Calculations on Li4CoAl3O8 (space group R-3m) with DFT (r2SCAN) yield a volumetric mass density of 3.85 g/cm^3, a signed distance to the hull of all other phases (positive above) of 1 meV atom⁻¹ and a cohesive energy (E<sub>coh</sub>) of 5.45 eV atom⁻¹.
When RbCl (Fm-3m) is measured, the cohesive energy is 151.6 kcal/mol. When RbCl (halite type, Fm-3m) is measured, the density is 2.8 g/cm³. Calculations on CsCl-type RbCl with DFT (r2SCAN) yield a volumetric mass density of 3.30 g/cm^3, a signed distance to the hull of all other phases (positive above) of 21 meV atom⁻¹ and a cohesive energy (E<sub>coh</sub>) of 3.23 eV atom⁻¹.
Calculations on Na<sub>4</sub>HgTlSb (space group No. 160) with DFT (PBE) yield a volumetric mass density of 5.02 g/cm^3, a signed distance to the hull of all other phases (positive above) of 45 meV atom⁻¹, a cohesive energy (E<sub>coh</sub>) of 1.60 eV atom⁻¹ and a density of states at the Fermi energy of 0.34 per eV per atom.
Calculations on SrPbTi2O6 (space group I4mm) with DFT (r2SCAN) yield a volumetric mass density of 6.56 g/cm^3, a signed distance to the hull of all other phases (positive above) of 8 meV atom⁻¹ and a cohesive energy (E<sub>coh</sub>) of 6.09 eV atom⁻¹.